DFT results

Zn4S2SeTe in P3m1; PET-MAD-S 1.6 (machine-learned potential); shear modulus (Hill average): 29.85 GPa; Young's modulus (Hill average): 77.28 GPa; elastic constant C11: 103.8 GPa; elastic constant C12: 44.61 GPa; elastic constant C13: 36.07 GPa; elastic constant C33: 124.1 GPa
CrB-type scandium monosilicide, under an applied pressure of 8 GPa; SCAN; density of states within about 0.2 eV of the Fermi level: 0.462 states/eV per atom; mean Fermi velocity: 4.768 10⁵ m/s
ordered Cd0.5Zn0.5S0.5Se0.5 in P6_3mc, No. 186, -2% (10-10) biaxial strain; hybrid DFT (HSE06); volume: 23.8 Å³ per atom
PbZnSe2 in I-42d, No. 122; PBEsol0; volume: 25.7 Å³ per atom
ordered Zr0.5Ti0.5Ge0.5Si1.5 in C2, No. 5, uniaxially strained by +2.4% along [001]; DFT (LDA); density of states within about 0.2 eV of the Fermi level: 0.359 states/eV per atom; energy relative to the unstrained cell: 7.806 meV/atom; uniaxial stress, positive in tension: 6.733 GPa
Ru3GaGe2 in P6_3/mmc, No. 194; hybrid DFT (HSE06); calculated band gap: 0.00 eV
ordered ZrNbAl0.5Ga0.5 in Imma, No. 74; DFT (r2SCAN); volume: 19.2 Å³ per atom
Ti2AlRuN4 in P-6m2, No. 187; hybrid DFT (HSE06); volume: 9.4 Å³ per atom
ordered ZnS0.5Te0.5 in I-42d, No. 122; r²SCAN+rVV10; volume: 23.4 Å³ per atom
ordered HfTa3Si0.5Ge1.5 in C2, No. 5; DFT (r2SCAN); volume: 17.1 Å³ per atom
Pt2Al3 in P-3m1, +2% uniaxial strain along [11-20]; EAM (force field) (remark: doubtful: it relaxed to a cell whose proportions differ from the given one's by over 8%); volume: 16.4 Å³ per atom
C12H12CrO6 in R3, No. 146, under an applied pressure of 1.5 GPa; PBEsol+DMFT; largest lasting moment of a d shell in the paramagnet: 0.050 μB; largest instantaneous moment of a d shell: 1.675 μB
rhombohedral Ba2BiTaO6, uniaxially strained by -2.4% along [11-20]; DFT-PBEsol (remark: doubtful: the cells may differ in a second way, such as a distortion that only some of them made, so their differences needn't come from the stated change); volume: 15.5 Å³ per atom
CdMoF6 in R-3, on the lattice of ZnMoF6; DFT (r2SCAN); density of states within about 0.2 eV of the Fermi level: 0.919 states/eV per atom; spin polarisation near the Fermi level: 100 %; largest spin moment on one atom: 1.742 μB
ordered BaCoSi0.25Ge0.75 in I4mm, No. 107, +0.5% (001) biaxial strain; DFT-PBEsol; volume: 25.7 Å³ per atom
IrPt4 in Immm, No. 71; TASK; density of states within about 0.2 eV of the Fermi level: 1.370 states/eV per atom
Fe5Sn7 in I4mm, No. 107; MACE-MPA-0 (machine-learned potential); volume: 18.9 Å³ per atom
ScSnN in P-6m2, No. 187, under an applied pressure of 10 GPa; DFT (r2SCAN); lattice constant a: 3.253 Å; lattice constant c: 10.37 Å; density: 6.209 g/cm³; mean distance to the nearest neighbour: 2.340 Å; mean distance from the Sn site to its first shell of neighbours: 2.988 Å
Cu3BiS4 in P-43m, No. 215; DFT (r2SCAN); volume: 20.2 Å³ per atom
Ni4In3Sn2Sb in P3m1, No. 156; DFT (r2SCAN); volume: 18.6 Å³ per atom
CaGaP2O8 in C2/m, No. 12, lattice fixed to that of BaGaP2O8; DFT-PBEsol; density of states within about 0.4 eV of the Fermi level: 0.670 states/eV per atom
Fe2PtPdNi4 in Pmm2; EAM (force field) (remark: without LO-TO splitting); top optical phonon: 287 cm⁻¹
Sc2CdGa2 in P4/mbm, No. 127; hybrid DFT (HSE06) (remark: doubtful: it relaxed to a cell whose proportions differ from the given one's by over 8%); calculated band gap: 0.00 eV
TiSnN2H2 in P4mm, No. 99; RPA@r²SCAN; energy of formation: 0.22 eV per atom